DFT results

Cl-covered Ge(001)-2×1, reaction P(SiH3)3(g) + Cl* → P(SiH3)2* + SiH3Cl(g) (exchange with a surface group; the two bonds swap partners) at a surface Ge atom, 2.56 nm² cell by transition-state theory on HSE06-D3(BJ)//r2SCAN+rVV10 (remark: not checked against measurements) -> log10 r (r in s⁻¹ per free site), from the gas phase at 1 Torr and 300 °C -2.3, log10 r (r in s⁻¹ per free site), from the gas phase at 1 Torr and 400 °C -2.1, log10 r (r in s⁻¹ per free site), from the gas phase at 1 Torr and 500 °C -2.0, log10(k/s⁻¹) from the adsorbed state at 300 °C 6.2, log10(k/s⁻¹) from the adsorbed state at 400 °C 6.9, log10(k/s⁻¹) from the adsorbed state at 500 °C 7.4
clean Ru(0001), bis(2,4-dimethylpentadienyl)ruthenium adsorbed on a full inhibitor layer of (dimethylamino)trimethylsilane (bound by SiMe3(NMe2) → SiC5H14N* + ½ H2; 1.9 per nm²), 1.57 nm² supercell by rev-vdW-DF2//r2SCAN+rVV10 (remark: not checked against measurements) -> non-dissociative adsorption energy (negative if bound) -0.15 eV